Simulation summary

compound  space group  case  method  remark  result
MoSeTe  -  atomically thin sheet, biaxial strain ε_∥ = +1.2%  Stillinger-Weber (force field)  -  energy relative to the unstrained cell 3.484 meV/atom; mean in-plane stress, positive in tension 1.330 N/m
rock salt EuS  -  uniaxial strain ∥ [111]: -0.8%  PBE  doubtful  density of states within about 0.2 eV of the Fermi level 0.728 states/eV per atom; spin polarisation near the Fermi level 82.84 %
LiTaO₃  Cmcm  -  PBE  -  energy relative to the R3c structure 145.8 meV/atom
NbV₃O₈  Cm  ferromagnetic  PBEsol  -  formation energy -2.48 eV/atom
K₂YTe₂F  Cmmm  -  PBEsol  -  formation energy -1.66 eV/atom
Ba3Si4  P42/mnm  +0.75% biaxial strain in the (110) plane  PET-MAD-S 1.6+D3(BJ) (machine-learned potential)  -  volume 30.5 Å³/atom
ordered W₀.₂₅Mo₀.₇₅S₂  P-6m2  under biaxial strain of +2% in the (0001) plane  PET-OMat-S+D3(BJ) (machine-learned potential)  -  volume 18.1 Å³/atom
Li₃NO₄  Pnma  -  PBE  -  bulk modulus 75 GPa